Calculated properties

crystal  space group  case  method  result
GeSiTeSe<sub>3</sub>  #1  -  r2SCAN meta-GGA  magnetization M 0.00 μ_B/atom
EuBO<sub>3</sub>  #11  -  r2SCAN meta-GGA  Wulff-shape surface energy Σγ_hkl A<sub>hkl</sub>/ΣA_hkl 0.66 J/m2; dominant facet family's share of the equilibrium crystal shape (ECS) area 63 %; flatness of the crystal's equilibrium form 1.4; Wulff shape elongation 1.06; sphericity (Wulff construction) 0.80; nanoparticle formation energy (size 5 nm) -2.900 eV per atom
tantalum palladium bismuth selenide (Ta<sub>6</sub>PdBiSe)  #99  -  rev-vdW-DF2  magnetization M 0.00 μ_B/atom
K<sub>2</sub>(NO<sub>2</sub>)(NO<sub>3</sub>)  #26  (102) facet  r2SCAN meta-GGA  γ<sub>surf</sub> 0.22 J/m2
tungsten ruthenium beryllium boride (W<sub>2</sub>Ru<sub>5</sub>BeB<sub>2</sub>)  #127  -  r2SCAN meta-GGA  magnetization M 0.00 μ_B/atom
Sn(SO4)(SeO4)  P-3  -  G0W0 from r²SCAN (with r²SCAN's spin-orbit coupling added)  calculated lowest direct G₀W₀ quasiparticle gap including SOC 5.86 eV; calculated E<sub>g</sub>,dir − E<sub>g</sub> (G0W0+SOC) 0.14 eV
B<sub>5</sub>AsP<sub>4</sub>  #20  (401) facet  r²SCAN+rVV10  γ<sub>surf</sub> 2.30 J/m2
thulium vanadium boride (TmV<sub>17</sub>B<sub>36</sub>)  #191  (11-21) facet  r2SCAN meta-GGA  γ<sub>surf</sub> 2.61 J/m2